First-principles data

We ran r2SCAN ΔSCF on r2SCAN+rVV10 geometries on a surface Si atom (bonded to 2 Si and 4 Ti, and to C of the adsorbate; 0.1 Å above the adsorbate-free surface's top heavy atom) beside intact adsorbed CF3 on clean (001)-oriented C54 TiSi<sub>2</sub> surface (coverage 0.64 × 10¹⁴ cm⁻²) (remark: its lab check passed, but had no case like this; the thin slab distorts; the surface is metastable, as it has a lower form) and found that its E<sub>B</sub>(Si 2p3/2) (E<sub>F</sub> = 0, calibrated to one experimental line) is 99.47 eV, its Si 2p3/2 binding energy shift relative to the substrate peak is 0.50 eV, its initial-state component of the Si 2p3/2 binding energy shift with respect to the substrate line is 0.44 eV and its final-state contribution to the Si 2p3/2 core-level shift relative to the substrate peak is 0.06 eV.
We ran r2SCAN ΔSCF on r2SCAN+rVV10 geometries on a surface Si atom (bonded to H, Si and Ge, and to S of the adsorbate; 0.1 Å above the adsorbate-free surface's top heavy atom) beside adsorbed atomic S on Si0.5Ge0.5(100)-(2×1), with one H on each dimer atom (coverage 0.82 per nm²) (remark: its lab check passed, but had no case like this; one random arrangement of the alloy; a bond of the surface opens) and found that its Si 2p3/2 core ionization energy (relative to the vacuum level of the surface with no adsorbate, calibrated using one experimental peak) is 104.66 eV, its Si 2p3/2 binding energy shift relative to the substrate peak is 0.71 eV, its initial-state component of the Si 2p3/2 binding energy shift with respect to the substrate line is 0.25 eV and its final-state contribution to the Si 2p3/2 core-level shift relative to the substrate peak is 0.46 eV.
We ran r2SCAN ΔSCF on r2SCAN+rVV10 geometries on a surface Si atom (bonded to O and 2 Si, and to C of the adsorbate; 1.4 Å below the adsorbate-free surface's top heavy atom) beside reacted NiCp2 (inserted into a surface Si-Si bond) on Si(100)-(2×1) with one OH and one H coadsorbed on each dimer in a non-alternating arrangement along the row (coverage 0.85 × 10¹⁴ cm⁻²) (remark: its lab check passed, but had no case like this; the surface is metastable, as it has a lower form; other products may be lower) and found that its Si 2p3/2 core ionization energy (relative to the vacuum level of the surface with no adsorbate, calibrated using one experimental peak) is 104.61 eV, its Si 2p3/2 binding energy shift relative to the substrate peak is 1.04 eV, its initial-state component of the Si 2p3/2 binding energy shift with respect to the substrate line is 0.52 eV and its final-state contribution to the Si 2p3/2 core-level shift relative to the substrate peak is 0.52 eV.
We ran HSE06 ΔSCF on r2SCAN+rVV10 geometries on a Si atom (in H2ISi; bonded to 2 H and I, and to As of the surface) of reacted SiH2I2 (split into H2ISi (on As) and I (on In)) on clean In<sub>0.5</sub>Ga<sub>0.5</sub>As(110) (coverage 0.69 × 10¹⁴ cm⁻²) (remark: its lab check passed, but had no case like this; the alloy is an ordered stand-in; other products may be lower) and found that its Si 2p3/2 core ionization energy (relative to the vacuum level of the surface with no adsorbate, calibrated using one experimental peak) is 106.04 eV.
When a surface Si atom (bonded to 3 C, and to C of the adsorbate; 0.1 Å below the adsorbate-free surface's top heavy atom; Si-C 1.82 to 1.92 Å, Si-adsorbate C 1.91 Å) beside intact adsorbed aniline on 4H-SiC (11-20), clean (coverage 0.93 × 10¹⁴ cm⁻²) is calculated with r2SCAN ΔSCF on r2SCAN+rVV10 geometries, the Si 2p3/2 core ionization energy (relative to the vacuum level of the surface with no adsorbate, calibrated using one experimental peak) is 105.32 eV, the Si 2p3/2 binding energy shift relative to the substrate peak is -0.22 eV, the initial-state component of the Si 2p3/2 binding energy shift with respect to the substrate line is -0.36 eV and the final-state contribution to the Si 2p3/2 core-level shift relative to the substrate peak is 0.14 eV.
When a Si atom (in SiH3; bonded to 3 H, and to 3 Cu of the surface) of the adsorbed product of the step SiH3(NiPr2) → SiH3* + NiPr2* on adsorbate-free Cu(111) (coverage 1.14 × 10¹⁴ cm⁻²) is calculated with PBEsol ΔSCF on r2SCAN+rVV10 geometries (remark: its lab check passed, but had no case like this; the product may have lower forms), the E<sub>B</sub>(Si 2p3/2) (E<sub>F</sub> = 0, calibrated to one experimental line) is 99.71 eV.
When a Si atom (in C3H9Si; bonded to 3 C, and to O of the surface) of reacted SiMe3Cl (split into C3H9Si (on O) and Cl (on La)) on clean hexagonal La<sub>2</sub>O<sub>3</sub>(0001) (coverage 0.83 × 10¹⁴ cm⁻²) is calculated with HSE06 ΔSCF on r2SCAN+rVV10 geometries (remark: its lab check passed, but had no case like this; other products may be lower; a little less sure, as it converged slowly), the Si 2p3/2 core ionization energy (relative to the vacuum level of the surface with no adsorbate, calibrated using one experimental peak) is 105.56 eV.
We ran r2SCAN ΔSCF on r2SCAN+rVV10 geometries on a Si atom (in Cl2H3N2Si; bonded to N and 2 Cl, and to N of the surface) of the adsorbed product of the step N-SiCl3* + N2H4 → N-SiCl2(NHNH2)* + HCl (earlier: SiCl4 binds at N-H and loses Cl as HCl) on β-Si<sub>3</sub>N<sub>4</sub> (0001) with surface densities of 6.0 nm⁻² for NH<sub>2</sub> and 6.0 nm⁻² for NH (coverage 0.67 × 10¹⁴ cm⁻²) (remark: its lab check passed, but had no case like this; the product may have lower forms) and found that its Si 2p3/2 core ionization energy (relative to the vacuum level of the surface with no adsorbate, calibrated using one experimental peak) is 106.72 eV, its Si 2p3/2 binding energy shift relative to the substrate peak is 2.05 eV, its initial-state component of the Si 2p3/2 binding energy shift with respect to the substrate line is 1.68 eV and its final-state contribution to the Si 2p3/2 core-level shift relative to the substrate peak is 0.37 eV.
We ran PBEsol ΔSCF on r2SCAN+rVV10 geometries on a Si atom (in SiH3; bonded to 3 H, and to 3 Cu of the surface) of reacted Si2H6 (split into SiH3 (on Cu and O) and SiH3 (on Cu)) on clean Cu<sub>2</sub>O(111) (coverage 0.81 × 10¹⁴ cm⁻²) (remark: its lab check passed, but had no case like this; another termination may be more stable; the surface is metastable, as it has a lower form; includes a rearrangement of the slab; other products may be lower) and found that its Si 2p3/2 core ionization energy (relative to the vacuum level of the surface with no adsorbate, calibrated using one experimental peak) is 105.43 eV.
When a Si atom (in C3H9Si; bonded to 3 C, and to O of the surface) of reacted SiHMe3 (split into C3H9Si (on O) and H (on Zn)) on hydroxylated wurtzite ZnO(0001), with 5.6 bridging OH per nm² (coverage 0.92 per nm²) is calculated with PBEsol ΔSCF on r2SCAN+rVV10 geometries (remark: its lab check passed, but had no case like this; the slab has an unscreened polarization field; the slab's own field lowers the top's lines by roughly 0.2 eV against the substrate's; other products may be lower), the Si 2p3/2 core ionization energy (relative to the vacuum level of the surface with no adsorbate, calibrated using one experimental peak) is 103.50 eV.
When a surface Si atom (bonded to 3 O and F, and to N of the adsorbate; 0.9 Å below the adsorbate-free surface's top heavy atom) beside intact adsorbed Mo(NtBu)2(NMe2)2 on amorphous SiO2 with 4.1 F per nm² (coverage 0.69 per nm²) is calculated with HSE06 ΔSCF on r2SCAN+rVV10 geometries (remark: its lab check passed, but had no case like this; one small patch, and a learned potential made the glass; the surface is metastable, as it has a lower form), the Si 2p3/2 core ionization energy (relative to the vacuum level of the surface with no adsorbate, calibrated using one experimental peak) is 109.27 eV and the Si 2p3/2 binding energy shift relative to the substrate peak is -0.29 eV.
When a surface Si atom (bonded to 4 Ni and Si, and to W of the adsorbate; level with the adsorbate-free surface's top heavy atom) beside reacted WCl5 (split into Cl4W (on Ni and Si) and Cl (on Si)) on pristine NiSi(010) in the Pnma setting with b as the smallest lattice parameter (coverage 0.89 × 10¹⁴ cm⁻²) is calculated with RPBE ΔSCF on r2SCAN+rVV10 geometries (remark: its lab check passed, but had no case like this; the thin slab distorts; the surface is metastable, as it has a lower form; other products may be lower), the E<sub>B</sub>(Si 2p3/2) (E<sub>F</sub> = 0, calibrated to one experimental line) is 99.16 eV and the Si 2p3/2 binding energy shift relative to the substrate peak is -0.52 eV.
When a Si atom (in Cl5Si2; bonded to 3 Cl and Si) of the adsorbed product of the step O-H* + Si2Cl6 → O-Si(SiCl3)Cl2* + HCl (SiCl3 = trichlorosilyl) on hydroxylated bixbyite In2O3(111), with 3.4 bridging OH per nm² (coverage 0.56 per nm²) is calculated with HSE06 ΔSCF on r2SCAN+rVV10 geometries (remark: its lab check passed, but had no case like this; the product may have lower forms), the Si 2p3/2 core ionization energy (relative to the vacuum level of the surface with no adsorbate, calibrated using one experimental peak) is 106.98 eV.
When a Si atom (in a molecule with no bond to the surface; bonded to 4 O) of intact adsorbed Si(OEt)4 on hydroxyl-terminated α-Al<sub>2</sub>O<sub>3</sub>(0001) at a bridging OH coverage of 15.3 nm⁻² (coverage 0.73 × 10¹⁴ cm⁻²) is calculated with PBEsol ΔSCF on r2SCAN+rVV10 geometries (remark: its lab check passed, but had no case like this), the Si 2p3/2 core ionization energy (relative to the vacuum level of the surface with no adsorbate, calibrated using one experimental peak) is 106.87 eV.
When a Si atom (in SiH; bonded to H, and to 3 W of the surface) of the adsorbed product of the step SiH3(NiPr2) → SiH3* + NiPr2* on adsorbate-free W(110) (coverage 0.88 × 10¹⁴ cm⁻²) is calculated with PBEsol ΔSCF on r2SCAN+rVV10 geometries (remark: its lab check passed, but had no case like this; the product may have lower forms), the E<sub>B</sub>(Si 2p3/2) (E<sub>F</sub> = 0, calibrated to one experimental line) is 99.83 eV.